PBEsol on HSE06 geometries predicts that the point defect Si<sub>Hf</sub> in zircon-type HfSiO<sub>4</sub> (charge +1, spin 1/2, about C1 symmetry, nucleus: Si with 4 O at 1.57 to 1.67 Å, 1.67 Å from the atom with the most spin) (remark: a lower, rearranged state exists; the isotropic part lacks core polarization) has a ²⁹Si a<sub>iso</sub> of 24.2 MHz and a ²⁹Si dipolar hyperfine coupling T (A∥ = a<sub>iso</sub> + 2T) of -0.56 MHz. HSE06-D3(BJ)//r²SCAN+rVV10 gives the reaction OH* + aniline → NHPh* + H2O on hydroxylated wurtzite ZnO(0001), with 5.6 bridging OH per nm² (1.08 nm² cell) (remark: not checked against measurements; the polar slab has an unscreened field) an energy of the adsorbed products relative to the separated reactants of -1.37 eV, a reaction energy to the fully separated products, referenced to the separated reactants of -0.42 eV and a desorption energy of the gaseous by-product of 0.95 eV. LAK on r²SCAN geometries predicts that an In atom (neighbours O at 2.07, 2.08, 2.10, 2.14 and 2.26 Å; nearest metal Zn at 2.96 Å; 5.43 Å from the defect) at an O vacancy holding one H (charge 0; as H on metal; the missing O was bonded to 1 In and 3 Zn; nearest metals Zn at 1.7 Å, Zn at 1.9 Å, Zn at 2.6 Å, In at 2.7 Å and Ga at 3.2 Å) in InGaZnO<sub>4</sub> in the amorphous phase (remark: a learned potential made the glass; this form is never the stable one in HSE06) has a local s spin magnetization inside the PAW sphere of 0.003 electrons, a p-projected spin density integrated over the atomic PAW sphere of 0.001 electrons and a net spin of d character in the atom's projector augmented-wave sphere of 0.001 electrons. r²SCAN ΔSCF on r²SCAN+rVV10 geometries predicts that an F atom (bonded to Hf; F-Hf 1.90 Å; one of 2 alike) of intact adsorbed HfF4 on amorphous SiO<sub>2</sub> surface at a coverage of 4.1 Si-CH<sub>3</sub> groups per nm² (adsorption density 0.69 nm⁻²) (remark: not checked against measurements; one small patch, and a learned potential made the glass) has a F 1s core-electron binding energy shift (ΔCEBE) relative to F bound to Hf in an isolated HfF<sub>4</sub> molecule of -2.79 eV, a F 1s CLS in the initial-state approximation, relative to F bonded to Hf in isolated HfF<sub>4</sub> molecules of -1.92 eV and a final-state component ΔE<sub>final</sub> of the F 1s shift from F bonded to Hf in HfF<sub>4</sub> gas of -0.87 eV. rev-vdW-DF2 gives the H in-diffusion saddle point for the mixed Co–Si termination of CoSi(100) (weakest-bound H_ads of 8 per cell (10.3 atoms nm⁻²), between its minimum-energy sites on the surface and in the first 2.15 Å below, coadsorbates staying on the surface) a height h of H above the top atoms of the bare surface of -1.24 angstrom, a nearest H–Co separation of 1.60 angstrom, a r(H···H) to the closest other H in the layer of 2.68 angstrom and a net charge on hydrogen (Bader partitioning) of -0.23 e. r2SCAN predicts that near-interfacial V_O in model 2 of an amorphous SiO<sub>2</sub>/InGaZnO<sub>4</sub> bilayer, both layers amorphous (0.5 Å into the amorphous InGaZnO4 from interface 2, total charge 0, reaction: among the atoms of the O vacancy + H2, a step that breaks In-Si, Zn-O and H-H and forms In-O, In-O, In-O, In-H, Zn-O, Zn-O and Si-H) (remark: one path at one site in one model; a more direct path may be much lower; not checked against measurements) has an energy of the transition state with respect to the neutral site plus free H<sub>2</sub> of 1.51 eV. LAK on r²SCAN geometries gives an In atom (neighbours O at 2.07, 2.12, 2.14, 2.16 and 2.26 Å; nearest metal Zn at 2.99 Å; 2.5 Å from the defect) at an O vacancy holding two H (charge +1; as two H on metals; the missing O was bonded to 2 In and 2 Zn; nearest metals Zn at 2.0 Å, In at 2.0 Å, Zn at 2.2 Å, In at 2.9 Å and Ga at 3.0 Å) in amorphous 1:1:4 indium-gallium-zinc oxide (remark: a learned potential made the glass; the structure isn't a minimum in HSE06; this form is never the stable one in HSE06) a local s spin magnetization inside the PAW sphere of -0.003 electrons, a p-projected spin density integrated over the atomic PAW sphere of -0.004 electrons and a net spin of d character in the atom's projector augmented-wave sphere of 0.001 electrons. ωB97M-V//ωB97X-D3(BJ) gives gaseous MoF (name: molybdenum monofluoride) (remark: not checked against measurements) a vertical ionization potential of 7.91 eV, an adiabatic ionisation energy of 7.86 eV and an EA_v of 0.87 eV.